DFT results

Formula  Symmetry  Case  Theory  Result
Nb₂Pd  I4/mcm, No. 140  -  WC  reflectance at 589 nm 64.81 %; refractive index at 589 nm 3.144; extinction coefficient at 589 nm 4.309; refractive index at 193 nm 1.203; extinction coefficient at 193 nm 2.128
Ag₅Pd₅Sn₂  Pmmm, No. 47  SL with (m, n) = (1, 1)  LAK  reflectance at 589 nm 63.53 %; extinction coefficient at 589 nm 3.493; refractive index at 193 nm 1.151; extinction coefficient at 193 nm 1.486
TiNiSi-type CoGeMn  -  -  v2-sregTM  reflectance at 589 nm 56.22 %; refractive index at 589 nm 3.124; extinction coefficient at 589 nm 3.396; refractive index at 193 nm 1.822; extinction coefficient at 193 nm 2.115
IrSnPb  P4/nmm  1 + 1 superlattice  r2SCAN meta-GGA  reflectance at 589 nm 58.71 %; refractive index at 589 nm 2.906; extinction coefficient at 589 nm 3.591; refractive index at 193 nm 1.332; extinction coefficient at 193 nm 2.272